First-principles data

With HSE06 on r2SCAN geometries, we obtain for cubic SrTiO₃ (Pm-3m) containing 1.0×10²¹ cm⁻³ substitutional Ce on Ti sites (6.25% site fraction) (periodic array of neutral dopants, at the undoped r2SCAN lattice, no spin-orbit coupling) (remark: not checked against measurements; forms that distort the whole host were lower) a folding-corrected conduction band slope dE/dk relative to the undoped band's, at the energy one electron per dopant would fill up to of 1, a Bloch character of the unfolded conduction band at the filling level for one electron per dopant atom of 75 %, a site-projected CB weight on Ce (at the filling level for 1 electron/dopant) of 0.3 % and a host CB weight on the substitution site before doping (at E_F for one electron per dopant) of 6.0 %.

Calculations on Hf on the La site adjacent to H at an interstitial site in hexagonal lanthanum oxide (P3̄m1) (charge -1, spin 1/2, about Cs symmetry, nucleus: La with 7 O at 2.34 to 2.76 Å, 3.75 Å from the atom with the most spin) with r2SCAN on HSE06 geometries (remark: a lower, rearranged state exists; the cell is far too small for this state) yield a site spin magnetisation (Voronoi-cell integration) of 0.084 electrons.